Relaxed structures from a DFT study of interstitial Ti inside the layer in free-standing monolayer TiS3

They can include metastable forms and reference structures, such as a clean host or a free molecule. Learned potentials proposed many of the starting structures, and made any amorphous part.

A slab (S144Ti49, charge +1, net moment 1 μB), relaxed in rev-vdW-DF2:
193
Lattice="20.3789 0 0 0 19.9702 0 0 0 22" pbc="T T F"
S -0.001 1.441 7.992
S -0.001 18.509 7.99
S 3.468 1.493 8.207
S 16.91 1.493 8.207
S 3.481 3.55 8.211
S 16.9 3.55 8.21
S -0.001 6.448 8.225
S 3.405 6.46 8.241
S 16.972 6.46 8.241
S 0 8.518 8.238
S 3.405 8.515 8.241
S 16.973 8.515 8.24
S 0 11.433 8.238
S 3.406 11.437 8.24
S 16.973 11.437 8.241
S 0 13.503 8.225
S 3.406 13.491 8.241
S 16.972 13.491 8.24
S 3.481 16.401 8.21
S 16.899 16.401 8.21
S 3.47 18.458 8.206
S 16.911 18.458 8.206
S 6.824 1.461 8.267
S 10.189 1.462 8.273
S 13.554 1.462 8.267
S 6.839 3.519 8.26
S 10.19 3.519 8.274
S 13.541 3.519 8.259
S 6.799 6.454 8.257
S 10.189 6.453 8.261
S 13.579 6.454 8.257
S 6.802 8.509 8.253
S 10.189 8.509 8.259
S 13.577 8.509 8.252
S 6.802 11.443 8.252
S 10.189 11.444 8.26
S 13.576 11.443 8.253
S 6.799 13.498 8.258
S 10.189 13.499 8.262
S 13.579 13.498 8.258
S 6.838 16.433 8.26
S 10.189 16.433 8.274
S 13.541 16.433 8.26
S 6.825 18.49 8.268
S 10.19 18.49 8.273
S 13.555 18.49 8.268
S 0.001 3.532 8.367
S 0.001 16.418 8.368
Ti 1.832 2.505 9.705
Ti 18.548 2.505 9.705
Ti 1.701 7.485 9.723
Ti 5.104 7.487 9.748
Ti 15.274 7.487 9.748
Ti 18.678 7.485 9.723
Ti 1.701 12.466 9.723
Ti 5.104 12.465 9.749
Ti 15.274 12.465 9.748
Ti 18.678 12.466 9.723
Ti 1.832 17.446 9.704
Ti 18.547 17.446 9.704
Ti 5.163 2.504 9.761
Ti 8.512 2.492 9.779
Ti 11.867 2.492 9.779
Ti 15.216 2.504 9.761
Ti 8.495 7.483 9.76
Ti 11.883 7.483 9.76
Ti 8.496 12.469 9.761
Ti 11.883 12.469 9.761
Ti 5.164 17.448 9.761
Ti 15.216 17.448 9.761
Ti 8.513 17.46 9.779
Ti 11.867 17.46 9.779
Ti 0.001 19.96 9.849
S 1.705 4.973 10.626
S 5.111 4.988 10.649
S 15.267 4.988 10.648
S 18.674 4.973 10.626
S 1.699 9.976 10.633
S 5.1 9.976 10.643
S 15.279 9.976 10.643
S 18.679 9.976 10.633
S 1.705 14.979 10.626
S 5.112 14.964 10.649
S 15.268 14.964 10.649
S 18.674 14.979 10.626
S 2.1 19.962 10.596
S 18.28 19.961 10.596
S 8.496 4.988 10.665
S 11.882 4.988 10.665
S 8.493 9.976 10.654
S 11.885 9.976 10.654
S 8.497 14.964 10.666
S 11.882 14.964 10.666
S 5.165 19.961 10.683
S 8.508 19.961 10.669
S 11.872 19.961 10.669
S 15.214 19.961 10.683
S 0 2.174 11.338
S 0 17.78 11.337
S 3.426 2.505 11.54
S 16.953 2.505 11.539
S 0 7.489 11.508
S 3.392 7.481 11.516
S 6.792 7.482 11.536
S 10.189 7.482 11.544
S 13.586 7.482 11.536
S 16.987 7.481 11.516
S 0 12.462 11.508
S 3.392 12.47 11.516
S 6.792 12.469 11.537
S 10.189 12.47 11.544
S 13.586 12.469 11.537
S 16.987 12.47 11.516
S 3.426 17.446 11.54
S 16.953 17.447 11.54
S 6.805 2.495 11.566
S 10.19 2.493 11.571
S 13.574 2.495 11.566
S 6.805 17.457 11.566
S 10.19 17.459 11.571
S 13.575 17.457 11.566
Ti 3.412 5.001 12.417
Ti 6.803 4.993 12.444
Ti 13.576 4.993 12.444
Ti 16.966 5.001 12.417
Ti 0 5.071 12.363
Ti 0 9.976 12.411
Ti 3.398 9.976 12.414
Ti 6.795 9.976 12.431
Ti 10.189 9.976 12.437
Ti 13.584 9.976 12.431
Ti 16.981 9.976 12.414
Ti 0 14.879 12.362
Ti 3.412 14.95 12.417
Ti 6.803 14.959 12.445
Ti 13.576 14.959 12.445
Ti 16.967 14.95 12.417
Ti 10.189 4.992 12.452
Ti 10.19 14.96 12.452
Ti 0 19.961 12.549
Ti 3.518 19.962 12.54
Ti 6.844 19.961 12.465
Ti 10.19 19.961 12.46
Ti 13.536 19.961 12.465
Ti 16.862 19.962 12.54
S 1.651 3.948 13.83
S 18.727 3.948 13.829
S 1.651 16.004 13.828
S 18.728 16.004 13.829
S 5.072 3.968 13.932
S 15.307 3.968 13.932
S 1.704 6 13.93
S 5.097 6.024 13.931
S 8.492 6.023 13.947
S 11.887 6.022 13.947
S 15.281 6.024 13.931
S 18.675 6 13.93
S 1.695 8.949 13.91
S 5.087 8.949 13.922
S 8.488 8.948 13.933
S 11.891 8.948 13.933
S 15.292 8.949 13.921
S 18.683 8.948 13.91
S 1.695 11.003 13.911
S 5.087 11.003 13.921
S 8.488 11.003 13.933
S 11.89 11.003 13.933
S 15.291 11.003 13.921
S 18.683 11.003 13.911
S 5.097 13.928 13.932
S 8.492 13.929 13.948
S 11.888 13.929 13.948
S 15.282 13.928 13.932
S 1.704 13.952 13.93
S 18.675 13.952 13.93
S 5.072 15.984 13.931
S 15.307 15.984 13.932
S 1.745 1.021 13.983
S 5.169 1.023 14.009
S 8.514 1.02 13.969
S 11.865 1.02 13.969
S 15.211 1.023 14.009
S 18.634 1.021 13.983
S 8.486 3.966 13.951
S 11.893 3.966 13.951
S 8.485 15.985 13.951
S 11.893 15.985 13.951
S 1.746 18.932 13.984
S 5.169 18.929 14.01
S 8.515 18.932 13.97
S 11.866 18.932 13.969
S 15.211 18.929 14.009
S 18.633 18.932 13.985

A slab (S144Ti49, net moment 2 μB), relaxed in rev-vdW-DF2:
193
Lattice="20.3789 0 0 0 19.9702 0 0 0 22" pbc="T T F"
S 20.376 1.44 7.993
S 0.002 18.511 7.99
S 3.468 1.494 8.202
S 16.908 1.494 8.202
S 3.481 3.552 8.212
S 16.899 3.552 8.211
S 0 6.446 8.232
S 3.405 6.459 8.246
S 16.973 6.459 8.247
S 0 8.518 8.243
S 3.405 8.515 8.245
S 16.974 8.515 8.245
S 0 11.434 8.242
S 3.405 11.436 8.246
S 16.974 11.436 8.246
S 0 13.507 8.232
S 3.406 13.492 8.246
S 16.973 13.492 8.246
S 3.482 16.399 8.21
S 16.897 16.4 8.211
S 3.471 18.457 8.202
S 16.91 18.458 8.202
S 6.824 1.462 8.265
S 10.189 1.463 8.271
S 13.554 1.462 8.265
S 6.839 3.519 8.261
S 10.189 3.519 8.276
S 13.54 3.52 8.26
S 6.799 6.453 8.263
S 10.189 6.452 8.266
S 13.58 6.453 8.263
S 6.802 8.509 8.257
S 10.189 8.509 8.264
S 13.577 8.51 8.257
S 6.802 11.442 8.257
S 10.19 11.443 8.265
S 13.577 11.442 8.258
S 6.799 13.499 8.263
S 10.19 13.5 8.267
S 13.58 13.499 8.263
S 6.84 16.432 8.261
S 10.19 16.432 8.276
S 13.54 16.432 8.261
S 6.826 18.489 8.265
S 10.189 18.489 8.272
S 13.554 18.489 8.265
S 0.001 3.533 8.365
S 0 16.42 8.364
Ti 1.833 2.504 9.708
Ti 18.545 2.505 9.707
Ti 1.7 7.484 9.731
Ti 18.678 7.484 9.731
Ti 1.701 12.467 9.73
Ti 18.678 12.467 9.73
Ti 1.836 17.445 9.707
Ti 18.545 17.446 9.707
Ti 5.162 2.503 9.765
Ti 8.512 2.492 9.783
Ti 11.868 2.492 9.783
Ti 15.216 2.504 9.764
Ti 5.104 7.486 9.755
Ti 8.495 7.482 9.767
Ti 11.883 7.482 9.767
Ti 15.275 7.486 9.755
Ti 5.104 12.466 9.756
Ti 8.496 12.47 9.768
Ti 11.883 12.47 9.768
Ti 15.275 12.466 9.755
Ti 5.163 17.447 9.764
Ti 15.216 17.448 9.765
Ti 8.511 17.46 9.784
Ti 11.867 17.46 9.784
Ti 0 19.959 9.85
S 1.704 4.973 10.631
S 18.674 4.972 10.631
S 1.699 9.976 10.638
S 5.1 9.976 10.649
S 15.279 9.976 10.649
S 18.68 9.976 10.638
S 1.705 14.979 10.63
S 18.674 14.979 10.63
S 2.1 19.961 10.597
S 18.279 19.961 10.598
S 5.111 4.989 10.654
S 8.496 4.989 10.671
S 11.882 4.99 10.671
S 15.267 4.989 10.654
S 8.493 9.976 10.66
S 11.885 9.976 10.66
S 5.112 14.962 10.654
S 8.497 14.962 10.672
S 11.882 14.962 10.671
S 15.267 14.962 10.654
S 5.165 19.961 10.685
S 8.507 19.961 10.672
S 11.871 19.961 10.672
S 15.213 19.961 10.684
S 0 2.174 11.339
S 0 17.776 11.339
S 3.426 2.506 11.543
S 16.952 2.506 11.543
S 0 7.491 11.514
S 3.391 7.482 11.522
S 6.792 7.483 11.542
S 10.189 7.483 11.549
S 13.587 7.483 11.542
S 16.987 7.482 11.522
S 0 12.462 11.514
S 3.392 12.469 11.522
S 6.792 12.468 11.543
S 10.19 12.469 11.55
S 13.587 12.468 11.542
S 16.987 12.47 11.522
S 3.428 17.446 11.543
S 16.952 17.446 11.542
S 6.804 2.496 11.569
S 10.189 2.494 11.574
S 13.573 2.496 11.569
S 6.806 17.456 11.57
S 10.19 17.458 11.575
S 13.574 17.456 11.57
Ti 3.411 5.002 12.421
Ti 6.802 4.992 12.449
Ti 13.577 4.992 12.449
Ti 16.967 5.002 12.421
Ti 0 5.073 12.368
Ti 0 9.977 12.415
Ti 3.398 9.976 12.418
Ti 6.794 9.976 12.435
Ti 10.189 9.976 12.442
Ti 13.584 9.976 12.435
Ti 16.981 9.976 12.418
Ti 0 14.88 12.367
Ti 3.412 14.95 12.422
Ti 6.802 14.959 12.45
Ti 13.577 14.959 12.449
Ti 16.968 14.95 12.421
Ti 10.189 4.991 12.456
Ti 10.19 14.961 12.457
Ti 0.001 19.96 12.549
Ti 3.517 19.961 12.539
Ti 6.843 19.961 12.465
Ti 10.189 19.961 12.461
Ti 13.536 19.961 12.465
Ti 16.861 19.961 12.539
S 1.65 3.948 13.836
S 18.729 3.948 13.837
S 1.651 16.004 13.836
S 18.729 16.004 13.835
S 5.07 3.969 13.941
S 15.309 3.969 13.941
S 1.705 6 13.938
S 5.099 6.025 13.937
S 15.279 6.025 13.937
S 18.673 6.001 13.938
S 1.695 8.948 13.917
S 5.087 8.948 13.928
S 8.488 8.947 13.94
S 11.891 8.947 13.94
S 15.292 8.948 13.928
S 18.684 8.948 13.917
S 1.695 11.004 13.917
S 5.087 11.004 13.928
S 8.488 11.004 13.94
S 11.891 11.004 13.94
S 15.292 11.004 13.928
S 18.683 11.004 13.917
S 5.099 13.927 13.939
S 15.281 13.927 13.938
S 1.705 13.952 13.938
S 18.675 13.952 13.937
S 5.07 15.983 13.94
S 15.309 15.984 13.94
S 1.746 1.021 13.985
S 5.168 1.024 14.009
S 8.514 1.021 13.97
S 11.865 1.021 13.97
S 15.211 1.024 14.009
S 18.633 1.021 13.983
S 8.485 3.966 13.96
S 11.894 3.966 13.96
S 8.492 6.023 13.953
S 11.886 6.023 13.953
S 8.493 13.929 13.954
S 11.887 13.929 13.954
S 8.485 15.986 13.96
S 11.894 15.986 13.96
S 1.746 18.93 13.984
S 5.168 18.928 14.01
S 8.514 18.932 13.971
S 11.865 18.932 13.971
S 15.21 18.928 14.01
S 18.633 18.931 13.983
